crystal	space group	functional	remark	result
C10H7N3	P-1	r2SCAN + SOC	-	r2SCAN Eg w/ SOC 2.59 eV
Y3Ga4Al2	C2/m	DFT (r2SCAN)	-	stiffness matrix element C11 145 GPa; stiffness matrix element C12 44.2 GPa; stiffness matrix element C13 33.0 GPa; stiffness matrix element C22 189 GPa; stiffness matrix element C23 44.9 GPa; stiffness matrix element C33 157 GPa
SrAg3Al3	P21/m	DFT (r2SCAN)	-	⟨V_Bader⟩(Sr) 20.3 Å3; ⟨V_Bader⟩(Ag) 25.9 Å3; ⟨V_Bader⟩(Al) 15.3 Å3
AgPtTe4	P2/m	r2SCAN+rVV10	-	CIE 1976 lightness 86; color coordinate a* -1; colour coordinate b* 1; CIELAB chroma C* 1
La3Ga2Ge2	C2/m	DFT (r2SCAN)	-	mean Bader charge on lanthanum atoms 1.38 e; mean Bader charge on gallium atoms -0.64 e; mean Bader charge on germanium atoms -1.42 e
MnRh2IrO8	Cmmm	r2SCAN+U	-	real part of the dielectric function at 633 nm 5.1; Im(ε) at 633 nm 7.4
Nb11W5	Pm-3m	DFT (r2SCAN)	metallic, and in good metals electrons carry most of the heat	Pugh's ratio B/G 5.23; P-wave velocity VP 4.79 km s⁻¹; S-wave velocity VS 1.87 km s⁻¹; average sound velocity 2.12 km s⁻¹; TD 244 K; minimum lattice thermal conductivity κ_min 0.71 W m⁻¹ K⁻¹
C9H10N4O	P-1	r2SCAN+rVV10 shifted to the HSE06 gap	-	refractive index extrapolated to infinite wavelength 1.77; ε_inf 3.12; refractive index at 589 nm 1.82; long-wavelength birefringence 0.501; birefringence value (Δn) at λ = 589 nm 0.571; Abbe number 21
YAgAs2	Pnma	DFT (r2SCAN)	-	unscreened Drude plasma frequency ħω_p 2.36 eV; minimum unscreened ħω_p over polarizations 0.73 eV; lowest plasmon energy 15.26 eV; αs (opaque sample) 51 %; fraction of daylight transmitted by a 10-nm-thick film 21 %; hyperbolic bandwidth 0.00 eV
baghdadite (Ca3ZrSi2O9)	-	DFT (r2SCAN)	-	B0 114 GPa
FrK2Yb(PO4)2	P-3m1	r2SCAN shifted to the HSE06 gap	-	absorption threshold for vertical transitions at α = 1 μm⁻¹ 4.41 eV; calculated absorption onset relative to the band gap 0.00 eV; absorption threshold for vertical transitions at α = 10 μm⁻¹ 4.49 eV; α_dir(589 nm) 0.00 per μm; ideal solar cell efficiency for a 0.5 μm thick absorber with direct absorption only 0.0 %
Cr6AlSi	Pm-3	DFT (r2SCAN)	-	Vzz(Cr) 2.52 ×10²¹ V/m²; quadrupole asymmetry parameter for chromium 0.81; absolute value of eQV_zz/h at the chromium nucleus 9.15 MHz; highest NQR transition frequency for Cr 5.06 MHz; Vzz(Al) 0.04 ×10²¹ V/m²; Vzz(Si) 0.35 ×10²¹ V/m²
TiCoIr2	P4/mmm	DFT (r2SCAN)	-	mean Bader charge on titanium atoms 1.59 e; mean Bader charge on cobalt atoms 0.20 e; mean Bader charge on iridium atoms -0.90 e
HfAu4Zn3	P4/mmm	DFT (r2SCAN)	-	unscreened plasma frequency 6.11 eV; RMS Fermi velocity 8.08 ×10⁵ m/s; product of resistivity and mean free path 11.1 ×10⁻¹⁶ Ω m²; minimum plasma frequency 6.05 eV; Drude plasma energy (maximum over directions) 6.22 eV; best-axis ρλ 10.6 ×10⁻¹⁶ Ω m²
Ag2MgBr4	I-42m	r2SCAN + SOC	-	spin-orbit-induced spin splitting in the valence band 6 meV; valence-band linear Rashba/Dresselhaus spin-splitting coefficient 0.14 eV Å; conduction-band spin splitting Δc 0.00 meV
C4H16CoN11O3	C2/c	r2SCAN+rVV10	-	⟨V_Bader⟩(Co) 7.7 Å3; ⟨V_Bader⟩(C) 7.9 Å3; ⟨V_Bader⟩(O) 15.1 Å3; ⟨V_Bader⟩(N) 11.7 Å3; ⟨V_Bader⟩(H) 4.6 Å3